Simulation summary

compound; system; functional; density of states within about 0.2 eV of the Fermi level [states/eV per atom]; energy relative to the unstrained cell [meV/atom]; uniaxial stress, positive in tension [GPa]
hexagonal vanadium disilicide; uniaxial [0001] strain of -2%; DFT-PBEsol; 0.551; 7.279; -9.614